Simulation summary

At the B2GP-PLYP-D3(BJ)//ωB97X-D3(BJ) level, the gas-phase ion-pair formation e⁻ + RuH(CO)2 → RuH(CO)⁻ + CO⁺ + e⁻ (remark: not checked against measurements; a ground state's spin is unsure; spin-contaminated) shows a thermochemical threshold energy at 0 K of 14.70 eV. At the harmonic transition-state theory on RPBE//rev-vdW-DF2 level, the dissociation step PO(a) → O(a) + P(a) on Ni2Si(100) (δ phase, Ni termination, b < a < c) shows a log10 of the forward rate constant in s⁻¹ (200 °C) of 11.7, a log10 of the forward rate constant in s⁻¹ (300 °C) of 11.9 and a log10 of the forward rate constant in s⁻¹ (400 °C) of 12.0. According to PBEsol, the band of the symmetric C-H stretch of CH2 bonded to two C (mixed with the symmetric C-H stretch of CH2 bonded to C and Si; one mode per cell) at the reacting site after the step O-H* + Si(nPr)Cl3 → O-Si(nPr)Cl2* + HCl on amorphous SiO2 surface carrying 4.1 × 10¹⁴ OH/cm² (1.5 nm² cell) (remark: not checked against measurements; one small patch, and a learned potential made the glass; the product may have lower forms; rough, from few k-points) has an infrared intensity (per cell, summed over both in-plane directions) of 24 km/mol. At the r²SCAN on r²SCAN+rVV10 geometries level, an F atom (bonded to Ta; F-Ta 1.88 Å; one of 3 alike) of intact adsorbed TaF5 on Si(100)-p(2×2) (clean, buckled dimers) (coverage 0.85 per nm²) (remark: partly dissociated, with a bond stretched by over 18%; less sure, as electrons probably drifted into a level that the hole pulls down) shows a Bader charge of F (with the core hole, counting its charge) of 0.03 e and an adsorbate's gain of Bader electrons with the core hole (which overstates the charge transfer) of 0.32. At the PBEsol ΔSCF on r²SCAN+rVV10 geometries level, a C atom (bonded to 2 H, N and C; one of 2 alike) of intact adsorbed HNEt2 on non-crystalline Al2O3 carrying 7.2 OH per nm² of surface (coverage 0.90 per nm²) (remark: one small patch, and a learned potential made the glass; the surface is metastable, as it has a lower form) shows a core-level C 1s binding energy (from the vacuum level of the adsorbate-free surface, calibrated to one measured line) of 291.47 eV. According to r²SCAN ΔSCF, an In atom (neighbours O at 2.08, 2.15, 2.18, 2.22, 2.29 and 2.34 Å; nearest metal In at 3.23 Å; 3.3 Å from the defect) at an O vacancy (charge +2; the missing O was bonded to 3 In and 1 Zn; nearest metals Zn at 1.9 Å, In at 2.1 Å, In at 2.4 Å, In at 2.9 Å and In at 3.3 Å) in amorphous In-Zn oxide (In:Zn = 2:1) (remark: not checked against measurements; a learned potential made the glass; includes a lasting rearrangement of the glass; without the cell's charged background, about 0.2 eV higher per unit of positive charge) has a core-level In 3d binding-energy shift (relative to its element's mean in the defect-free film) of 0.40 eV. According to a collision-limit estimate on r²SCAN-D4//PBE0-D3(BJ), the gas-phase reaction AsCl2(NHtBu) → AsCl2 + NHtBu (remark: not checked against measurements) has a log10 of an upper bound on the high-pressure rate constant in s⁻¹ (200 °C) of -8.3, a log10 of an upper bound on the high-pressure rate constant in s⁻¹ (300 °C) of -3.3 and a log10 of an upper bound on the high-pressure rate constant in s⁻¹ (400 °C) of 0.1. At the PBEsol level, Sn hopping between interstitial positions in A-La2O3 (path: the lowest for long-range travel within one plane, charge +4) (remark: not checked against measurements) shows a migration barrier of 1.57 eV. According to r²SCAN+rVV10, a freestanding anatase (I41/amd) TiO2 (001) slab with 6 cation layers (2×2 cell, with 2 × (O added as a peroxide) on each face per 57 Å² cell) (remark: not checked against measurements; the k-mesh can miss a band edge) has an electron affinity (from the bulk band edge, mean of both faces) of 5.30 eV. At the HSE06 on r²SCAN geometries level, an O atom (bonded to 2 In and 1 Ga; 3.69 Å from the defect) at interstitial H (charge -1; as a hydroxyl; nearest metals Zn at 2.4 Å, Zn at 2.6 Å, In at 2.8 Å, Zn at 3.2 Å and In at 3.3 Å) in low-density a-InGaZnO4 (ρ = 5.53 g/cm³) (remark: such values missed their lab check; a learned potential made the glass; metals trap two of the electrons, and in HSE06 such forms are almost never as stable as charge +1) shows a quadrupole coupling C_Q of ¹⁷O of 5.85 MHz. According to r²SCAN, an In atom (bonded to 6 O; 3.72 Å from the defect) at an O vacancy holding one H (charge +1; as H on metal; the missing O was bonded to 4 Zn; nearest metals Zn at 1.8 Å, Zn at 1.8 Å, Zn at 2.4 Å, Zn at 2.9 Å and Zn at 3.1 Å) in amorphous InZnO_x (In/Zn = 1/5) (remark: such values missed their lab check, which had only other elements; a learned potential made the glass) has a quadrupole coupling C_Q of ¹¹⁵In of 188 MHz and a field-gradient asymmetry η of 0.08. At the r²SCAN + Boltzmann transport with electron-phonon scattering level, ZrNiP2 (P4/nmm) (remark: this method missed its lab check) shows a phonon-limited resistivity at 295 K (along a) of 20.1 μΩ cm, a phonon-limited resistivity at 295 K (along c) of 68.1 μΩ cm, a phonon-limited resistivity at 295 K (from the conductivity's mean over directions) of 26.3 μΩ cm and an electron mean free path at 295 K, as ρλ over the phonon-limited resistivity of 7.78 nm.